DFT results

When N_O-Al_Hf in ferroelectric orthorhombic HfO2 (charge +3, spin 1/2, on the O site with 3 Hf at a mean 2.10 Å, about C1 symmetry, nucleus: O with 1 N at 1.35 Å and 2 Hf at 2.21 to 2.29 Å, 1.35 Å from the atom with the most spin) is calculated with r2SCAN on HSE06 geometries (remark: the electron may be partly the host's own; in a test radical the isotropic part was over 25% off the all-electron value), the a_iso(¹⁷O) is -20.3 MHz and the A_dip(¹⁷O) (A∥ = A_iso + 2A_dip) is -22.5 MHz.
We ran PBEsol on HSE06 geometries on Mg_Al-F_O in theta-Al2O3 [No. 12] (charge +1, spin 1/2, on the O site with 3 Al at a mean 1.83 Å and the Al site with 6 O at a mean 1.93 Å, about C1 symmetry, nucleus: O with 3 Al at 1.76 to 1.89 Å, 2.95 Å from the atom with the most spin) (remark: HSE06, which gave the structure, may spread the hole too far) and found that its a_iso(¹⁷O) is -5.07 MHz, its A_dip(¹⁷O) (A∥ = A_iso + 2A_dip) is -10.2 MHz, its electric quadrupole interaction constant eQV_zz/h of O-17 is 1.70 MHz and its Voronoi spin population of the atom is 0.064 electrons.